First-principles data

| compound | symmetry | theory | result |
|---|---|---|---|
| trigonal CdHgS2 | No. 156 | r2SCAN meta-GGA | volume 26 Å³ per atom |
| SrZn2O3 | Immm | vdW-DF2 | formation energy -2.3 eV per atom |
| tetragonal YOF (yttrium oxyfluoride) | No. 129 | DFT (PBEsol) | lowest optical phonon at the zone centre (negative if imaginary) 122.6 cm⁻¹ |
| tetragonal Cu2GaAsSe4 | No. 121 | DFT-LDA | volume 22 Å³ per atom |